Simulation summary

| Compound | System | Functional | Remark | Dopant solution energy (source: hexagonal La₂O₃, sink: monoclinic ZrO₂) [eV per La] | Doping-induced change in the vacuum level difference (dopant-side surface minus opposite surface) [eV] |
|---|---|---|---|---|---|
| a free-standing (101) film of 6 cation layers cut from tetragonal (P42/nmc) ZrO2 | indexed on a 3.6 × 3.6 × 5.2 Å cell, 1×2 cell, bare, doped with 2 La for Zr and 1 O vacancy per 91 Å² cell, dopants in the second cation layer | r2SCAN+rVV10 | not checked against measurements | -0.336 | -0.85 |